Computed values

GGA-PBE run on Zr₃C₂ (R3m, rhombohedral) (remark: doubtful) finished: density of states within about 0.2 eV of the Fermi level = 0.415 states/eV per atom
r²SCAN run on ScTaV2Re2 (Imm2), +3.38% shear strain between [001] and [010] finished: density of states within about 0.2 eV of the Fermi level = 0.414 states/eV per atom